Computed values

- Cr₃Al₄ (space group #139): PBEsol mean atomic volume 13 Å³/atom
- L12 Ni₃Ge: r²SCAN mean atomic volume 11 Å³/atom
- SnSi₅N₈ (space group #216): AM05 mean atomic volume 9 Å³/atom
- Co₃CuNi (space group #8): r²SCAN+rVV10 mean atomic volume 11 Å³/atom
- NaICl₂ (space group #194): HSE06 mean atomic volume 33 Å³/atom
- Ta₂WTe₃S₃ (space group #8): r²SCAN+D3(BJ) mean atomic volume 23 Å³/atom
- PbGeSi₇C (space group #6): PET-MAD-S 1.6 (machine-learned potential) mean atomic volume 20 Å³/atom
- Mg2La3In4 (space group C2/m): r²SCAN mean atomic volume 29 Å³/atom